Calculated properties

We ran r²SCAN+rVV10 on the reaction RuCpEt(CO)2 → C9H9O2Ru* + H* (by C-H scission; RuCpEt(CO)2 = dicarbonyl(cyclopentadienyl)(ethyl)ruthenium) at a full inhibitor layer of aniline (bound by aniline → C6H6N* + ½ H2; 1.9 per nm²) on clean Ru(0001) (1.57 nm² supercell) (remark: an unconfirmed saddle) and found that its q_Bader of the reacting Ru atom at the transition state is 0.14 e, its q_Bader of the reacting C atom at the transition state is -0.28 e and its q_Bader of the reacting H atom at the transition state is -0.04 e.